SrCa3Pt intermetallic (Pm-3m, No. 221) by PET-OMAD-S (machine-learned potential) -> shear modulus (VRH average) 16.96 GPa, aggregate Young's modulus Y (VRH) 43.20 GPa, c11 70.19 GPa, c12 12.67 GPa, c44 11.73 GPa, Hill-averaged Poisson ratio 0.274
TiV3 intermetallic (Cmcm, No. 63) by HSE06 -> calculated energy band gap 0.00 eV
yttrium titanium nitride YTiN (P4/nmm, No. 129) by r2SCAN+SOC -> density of electronic states g(E) within roughly 0.2 eV on either side of the Fermi level 0.677 states/eV per atom
Cr2AlB2 MAB phase by OFR2 -> density of electronic states g(E) within roughly 0.4 eV on either side of the Fermi level 0.599 states/eV per atom
Sn2S3Te (Pm) by r2SCAN+D3(BJ) -> density of electronic states g(E) within roughly 0.2 eV on either side of the Fermi level 0.113 states/eV per atom
AlB2N2P (I-4m2), -1.5% uniaxial strain along [001] by TASK -> calculated minimum direct band gap 1.839 eV
magnesium lanthanum nickel phosphide MgLaNi2P2 (P-3m1, No. 164) by MACE-MPA-0 (machine-learned potential) (remark: without LO-TO splitting) -> highest Γ-point phonon frequency 297 cm⁻¹
Ti2NAs (R3m, No. 160) by HSE06 -> volume per atom 12.6 Å³/atom
kesterite-type MgCu2SnSe4 by HSE06 -> calculated minimum direct band gap 0.982 eV
Sc4ZrC4 (I4/m) by PBEsol -> c33 295.8 GPa, c44 71.84 GPa, Hill-averaged Poisson ratio 0.252, aggregate compressional wave velocity VP 7.569 km/s, aggregate shear-wave velocity VS 4.359 km/s, Debye temperature from elastic constants 597.9 K
4H-zinc sulphide, [0001] axis strained uniaxially by +0.8% by HSE12 -> calculated energy band gap 3.77 eV; vs experiment: unstrained ZnS (4H, P63mc): band gap = 3.85 eV
AlB2P2As (Imm2) by PBEsol -> volume per atom 14.9 Å³/atom
Li3CeBi2 intermetallic (P-3m1, No. 164), under biaxial strain of +0.75% in the (10-10) plane by PET-OMat-S (machine-learned potential) -> lowest ω_opt(Γ) (< 0 if imaginary) 60.39 cm⁻¹
TaNb3C2P2 (P3m1) by LDA -> density of electronic states g(E) within roughly 0.2 eV on either side of the Fermi level 0.339 states/eV per atom
Ag2CuAl9 intermetallic (P-3m1, No. 164) by PBEsol -> lowest ω_opt(Γ) (< 0 if imaginary) 47.89 cm⁻¹, phonon contribution to the basal-plane electrical resistivity at 300 K 8.717 micro-ohm cm, phonon-limited resistivity along the c axis at 300 K 8.809 micro-ohm cm, electron-phonon coupling strength λ 0.621, mean free path of electrons at 300 K 8.367 nm
strontium cadmium mercury arsenide Sr4CdHgAs4 (Cm, No. 8), under biaxial strain of +1% in the (001) plane by HSE06 -> a-axis lattice constant 17.13 Å, b lattice parameter 4.507 Å, lattice parameter c 7.588 Å, density 5.460 g/cm³, ⟨dNN⟩ 2.895 Å, smallest first-neighbour distance of cadmium 2.714 Å
In3Ga4P4As3 (R3m, No. 160) by PET-OMat-S (machine-learned potential) -> c44 30.50 GPa, Hill-averaged Poisson ratio 0.261, HV (empirical estimate) 5.178 GPa, aggregate compressional wave velocity VP 4.745 km/s, aggregate shear-wave velocity VS 2.700 km/s, Debye temperature from elastic constants 307.6 K
Hg4ZnS4Te (Imm2, No. 44) by PBEsol -> volume per atom 25.6 Å³/atom
barium cadmium bismuth antimonide Ba2Cd6BiSb (Amm2, No. 38), lattice fixed to that of Ba2In6BiSb by r2SCAN -> calculated energy band gap 0.00 eV
cesium rubidium chloride CsRb2Cl3 (P-3m1, No. 164) by PET-MAD-S 1.6 (machine-learned potential) -> bulk modulus 16 GPa
V4As2CN (P-3m1, No. 164) by LDA -> formation energy per atom -0.83 eV atom⁻¹
Al5P2Sb2As (P1, No. 1) by PET-MAD-S 1.6 (machine-learned potential) -> bulk modulus 64 GPa
ZnTiO3 (R3c), on the lattice of ZnSnO3 by r2SCANh -> calculated minimum direct band gap 4.378 eV; vs experiment: unstrained ZnTiO3 (R-3): band gap = 3.1 eV
rubidium barium antimonide RbBaSb (P63/mmc, No. 194) by AM05 -> reciprocal of the direction-averaged inverse hole effective mass 0.151 m_e
strontium palladium gold silicide SrPdAuSi2 (I-4m2, No. 119) by HSE06 -> bulk modulus 99 GPa
Cd2Mg3STe4 (R3m, No. 160) by HSE06 -> calculated energy band gap 1.60 eV
MoTa2W3 (P2/m) by BEEF-vdW -> volume per atom 16.7 Å³/atom
Cu5ZnAl2 intermetallic (Cmmm, No. 65) by SevenNet-l3i5 (machine-learned potential) (remark: doubtful: it relaxed to a cell whose proportions differ from the given one's by over 8%) -> lowest ω_opt(Γ) (< 0 if imaginary) 81.96 cm⁻¹
Ti4Bi2Sb5As (Amm2, No. 38) by PBEsol -> aggregate compressional wave velocity VP 4.491 km/s, aggregate shear-wave velocity VS 2.558 km/s, Debye temperature from elastic constants 306.6 K
Mg5SSeTe3 (R3m, No. 160) by evGW0@r2SCAN -> calculated energy band gap 3.24 eV
InAlBAs3 (P3m1, No. 156) by MACE-MPA-0 (machine-learned potential) -> c44 22.41 GPa, Hill-averaged Poisson ratio 0.335, HV (empirical estimate) 3.875 GPa, aggregate compressional wave velocity VP 4.700 km/s, aggregate shear-wave velocity VS 2.342 km/s, Debye temperature from elastic constants 277.8 K
Ti3Mo (Immm) by r2SCAN -> electron-phonon coupling strength λ 0.944, mean free path of electrons at 300 K 2.015 nm